With PBEsol ΔSCF on r²SCAN+rVV10 geometries, we obtain for a surface Cu atom (bonded to 8 Cu, and to I of the adsorbate; 0.1 Å above the adsorbate-free surface's top heavy atom; one of 6 alike) beside reacted SiH2I2 (split into SiH2 (on Cu) and 2 × I (on Cu)) on bare Cu(100) slab (θ = 0.99 nm⁻²) (remark: its lab check passed, but had no case like this; other products may be lower) a Cu 2p3/2 core-level binding energy (CLBE, Fermi-level reference, aligned to one measured peak) of 932.57 eV and a Cu 2p3/2 relative binding energy (substrate line set to zero) of -0.24 eV.